PBE0-D3(BJ)//ωB97X-D3(BJ) run on gas-phase negative ion formation via e⁻ + CF3CH2I → CF3CHI⁻ + H, parent molecule: 1,1,1-trifluoro-2-iodoethane (remark: not checked against measurements) finished: thermochemical threshold energy at 0 K = 2.21 eV